Computed values

r²SCAN predicts that the (211) face of Ga₁₆Al₁₅BAs₃₂ [I4̄2m] has a surface energy of 0.94 J/m2. r²SCAN predicts that the (11-20) surface of Zr4O [R-3] has a surface energy of 1.92 J/m2.